Calculated properties

At the GGA-PBEsol level, a neutral interstitial Li atom (Li_{i}) in rock-salt SnSe [#225] (32-atom cell, Sn-rich growth conditions) (remark: doubtful: it includes the strain energy of another functional's geometry) shows a formation energy of -0.7 eV.
At the vdW-DF2 level, neutral antisite Zn on the Hf sublattice (ZnHf) in tetragonal intermetallic HfPd5Zn [#123] (pure-element reservoirs, 28-atom supercell) (remark: doubtful: it includes the strain energy of another functional's geometry) shows a formation energy of 1.8 eV.
According to WC, a neutral In vacancy in Y3Cu2In3 [P31m] (24-atom cell, from the pure elements) (remark: doubtful: it includes the strain energy of another functional's geometry) has a formation energy of 2.2 eV.
At the GGA-PBEsol level, neutral antisite Rh on the Ge sublattice (RhGe) in trigonal manganese rhodium germanide Mn2Rh3Ge [#164] (pure-element reservoirs, 36-atom supercell) shows a formation energy of 2.3 eV.
At the HSE06+D3(BJ) level, a neutral Se-site vacancy (VSe) (site 1 of 4) in orthorhombic indium gallium selenide InGa3Se4 [#25] (pure-element reservoirs, 32-atom supercell) (remark: doubtful: it includes the strain energy of another functional's geometry) shows a formation energy of 3.7 eV.
According to r²SCAN, a neutral Al vacancy (next to 6 Al and 6 Ti) in Ti5NbAl2C4 [P3m1] (48-atom cell, from the pure elements) has a formation energy of 3.0 eV.
According to DFT-LDA, a neutral Pb vacancy (site 1 of 3) in Pb3SnSSe3 [Pmm2] (32-atom cell, from the pure elements) (remark: doubtful) has a formation energy of 1.6 eV.
At the DFT-LDA level, neutral interstitial Ge (Ge_{i}) in orthorhombic CoGeTe [#61] (pure-element reservoirs, 24-atom supercell) (remark: doubtful: it includes the strain energy of another functional's geometry) shows a formation energy of 2.8 eV.
According to r²SCAN, a neutral S-site vacancy (VS) (site 2 of 3) in orthorhombic Mo2S3Se [#26] (pure-element reservoirs, 24-atom supercell) (remark: doubtful: it includes the strain energy of another functional's geometry) has a formation energy of 3.1 eV.
At the GGA-PBEsol level, neutral antisite Zn on the Ni sublattice (ZnNi) (site 1 of 2) in hexagonal intermetallic Ni6ZnSn [#187] (pure-element reservoirs, 24-atom supercell) shows a formation energy of -0.3 eV.
According to MACE-MPA-0 (machine-learned potential), a neutral Al vacancy (next to 4 Ag and 6 Al) in YAg5Al7 [C2] (26-atom cell, from the pure elements) has a formation energy of 0.5 eV.
At the vdW-DF2 level, neutral antisite Ga on the Ti sublattice (GaTi) in cubic intermetallic TiMnCoGa [#216] (pure-element reservoirs, 32-atom supercell) (remark: doubtful: it includes the strain energy of another functional's geometry) shows a formation energy of 1.3 eV.